formula	theory	remark	result	measured
Er on a 6H-SiC(000-1) substrate	r²SCAN with HSE06 band edges	this method failed its lab check; 4f levels left out	n-type SBH 1.93 eV; p-type SBH 0.98 eV	Er on SiC (6H): Schottky barrier for electrons 1.2 eV (single crystal, (0001) face, 298 K, n-type, Si-face, XPS)
P63/mmc RhTe(10-10) on Pbcn V2C(110)	r²SCAN+rVV10	-	W_sep 3.96 J m-2; closest atomic contact across the interface 2.42 angstrom; contact potential difference Φ(RhTe) − Φ(V2C) 0.98 eV	-
Tl(0001)/Sc2Si2O7(110)	r²SCAN+rVV10	this method failed a lab check: a work of adhesion's change between two substrates	W_sep 0.38 J m-2; work of adhesion (lesser of the work of separation and twice the metal surface energy) 0.38 J m-2; contact angle θ 101 deg	-
C2/c Y2MoO6(010)/P2_1/c TaON(100)	r²SCAN+rVV10 with HSE06 band edges	-	valence-band offset (Y2MoO6 minus TaON) -0.66 eV; conduction-band offset (Y2MoO6 minus TaON) -0.40 eV	-
ScSi on a GaSb(110) substrate	DFT-r2SCAN	-	interfacial energy 0.47 J m-2	-
Pm-3m PdCu3(100) on P21/c TaON(100)	r²SCAN+rVV10	this method failed a lab check: work of separation	W_sep 1.62 J m-2	-
Cmcm NiB(111) on F-43m ZnS(110)	r²SCAN+rVV10 with HSE06 band edges	this method failed a lab check: a barrier's change between two metals on one substrate	n-type SBH 1.45 eV; p-type SBH 1.96 eV	-
C2/m NbSb2(20-1) deposited on Pbca ZnAs(001)	r²SCAN+rVV10	-	closest atomic contact across the interface 2.55 angstrom; interface dipole Δ 0.13 eV	-